First-principles data

beta-SiC, ($\mathrm{V_{C}}$ + $\mathrm{B_{Si}}$) complex, 3C, q = +1, C_3v | PBEsol at r2SCAN's lattice | mean distance from B to 3 C neighbours (for the defect's B): 1.632 Å